Simulation summary

* shorted ferroelectric capacitor of (001)-oriented HfO₂ (space group Pca2_1) with VO₂-terminated SrVO₃(001) electrodes, 8 cation planes thick, cubic perovskite SrVO3 strained to fit the film, abrupt single-domain model, polarization counted from cubic fluorite: r2SCAN+rVV10 (remark: this method missed its lab check; the electrode is strained by up to 7.2%; an electrode reconstructed; sensitive to spin; includes any change in the interface's bonding) ferroelectric modulation of the electron barrier height (polarisation away from minus towards the electrode) -0.85 eV, effective screening length λ_eff -0.059 Å
* amorphous InZnO_x (In/Zn = 1/1), O atom (bonded to 2 In and 2 Zn at 1.96 to 2.18 Å), defect-free, quenched sample 6: r2SCAN meta-GGA (remark: such values missed their lab check; a learned potential made the glass) ¹⁷O NMR quadrupolar coupling parameter C_Q 1.97 MHz, asymmetry η_Q of the quadrupole coupling tensor 0.21